Computed values

At the HISS level, a near-interface Si dangling bond backed by three Si, HfO₂ on Si(001) (0.6 Å into the Si from interface 1, the upper (001) face of Si against HfO2, total charge 0, reaction: Si-H + NH3 → Si-NH2 + H2) (remark: one path at one site in one model; the bonds that change differ from those named; not checked against measurements) shows an initial-state energy relative to the isolated neutral passivated site and gas-phase NH₃ of 1.00 eV, a transition-state energy relative to the isolated neutral passivated site and gas-phase NH₃ of 1.32 eV and an energy of the final state with respect to the neutral passivated site alone and a free NH₃ molecule of 0.76 eV.